Calculated properties

formula  space group  case  method  remark  result  measured
monoclinic B2C18O4F12  C2/c  -  r²SCAN  -  calculated density 1.82 g/cm^3; E_compound − E_competing phases 444 meV/atom; E_coh per atom 5.63 eV atom⁻¹  -
tetragonal Fe3Ni4Ga  I4/mmm  -  r²SCAN  -  mean atomic volume 11.4 A^3/atom  -
triclinic AgHg7In32Se24  P1  (-121) slab  r²SCAN+rVV10  -  surface energy 0.38 J/m2  -
fcc Hf  -  (110) slab  r²SCAN  -  work function 3.26 eV  Hf (hcp, P63/mmc): work function = 3.9 eV (photoemission)
orthorhombic ZrTaN3  Pnma  N-site O  a hydrogen-like model (on r²SCAN's band mass)  a hydrogen-like estimate  donor level below the CBM 0.03 eV; deepest defect level measured from the nearest band edge 0.03 eV  -
1T-GeI2  -  -  rev-vdW-DF2  -  net magnetic moment μ 0.00 μB per atom  -
orthorhombic ZrGeTe4  Cmc21  (010) slab  r²SCAN+rVV10  -  surface energy 0.19 J/m2  -
monoclinic Ti5Al2  C2/m  -  r²SCAN  -  ΔE_f -0.28 eV atom⁻¹  -
cubic GaP  -  -  r²SCAN  -  calculated density 4.12 g/cm^3; E_coh per atom 3.64 eV atom⁻¹  density = 4.138 g/cm³ (zinc blende), cohesive energy = 3.56 eV per atom (bulk 3D crystal)
rock-salt NiO  -  -  HSE  -  theoretical VBM–CBM gap 4.58 eV  band gap = 3.7 eV (rock salt)
KLaGeSe4  P21  neutral Se vacancy, Se-rich  r²SCAN+rVV10  -  formation enthalpy 1.61 eV  -
triclinic Sr3Ga3N5  P-1  -  r²SCAN, quasi-harmonic to first order  -  r2SCAN-calculated average linear thermal expansivity at room temperature 8.4 ×10⁻⁶ K⁻¹; mean linear CTE (300–1000 K, r2SCAN) 9.7 ×10⁻⁶ K⁻¹; Grüneisen γ (300 K, r²SCAN) 1.15; r2SCAN thermal pressure coefficient at room temperature 2.51 MPa/K  -
orthorhombic Zr3InS  Cmcm  -  r²SCAN  -  ΔE_f -0.96 eV atom⁻¹  -
orthorhombic MgSeO4  Cmcm  -  r²SCAN+rVV10  -  ΔE_f -1.62 eV atom⁻¹  MgSeO4 (phase not stated): formation enthalpy = -968.51 kJ/mol, or -1.673 eV/atom (298 K)
Ru5Pt  Cmmm  -  r²SCAN  -  shear modulus μ 200 GPa; Young's modulus of elasticity 498 GPa  -
rock-salt KI  -  -  HSE  -  theoretical direct band gap 4.94 eV; theoretical band gap with SOC 4.59 eV  band gap = 6.3 eV (direct)
tetragonal Ta4NiAl  P4/nbm  (310) slab, no spin  r²SCAN  -  surface energy 2.79 J/m2  -
hexagonal InTi3N2  P63/mmc  (0001) slab  r²SCAN  on (0001), N next to In and Ti, H to Ti  ΔE‡_diss from NH3(g) (r²SCAN) 0.34 eV; DFT-r2SCAN reaction barrier for NH3 dissociation from the adsorbed molecular precursor 0.87 eV; r²SCAN transition state energy for dissociative chemisorption of NH3 0.341 eV; r2SCAN dissociative adsorption energy of NH3 (adjacent fragments) -1.27 eV  -
orthorhombic CoHF3  Pnma  -  r²SCAN+U  the magnetic order is undecided  maximum on-site magnetic moment 2.65 μB; J_s 0.00 T; magnetic energy difference ΔE = E_other − E_FM (lowest-energy other order) 0.0 meV per magnetic atom  -
orthorhombic K2NaAlAs2  Ibam  -  HSE  -  theoretical direct band gap 2.08 eV  -
orthorhombic CaAg2  Imma  -  r²SCAN  -  calculated density 6.15 g/cm^3; E_compound − E_competing phases -27 meV/atom; E_coh per atom 2.89 eV atom⁻¹; density of states at the Fermi energy 0.35 per eV per atom  -
orthorhombic Cs2Ag2ZrTe4  C222  -  HSE  -  theoretical VBM–CBM gap 2.11 eV  -
cubic CaTa2O6  -  (110) slab  r²SCAN  -  surface energy 1.26 J/m2  -
orthorhombic CuPd(CN)4  Cmcm  -  r²SCAN+rVV10  -  net magnetic moment μ 0.00 μB per atom  -